DFT results

1. CaHg3Te4 in P-43m: r2SCAN+rVV10 E_f -0.48 eV/atom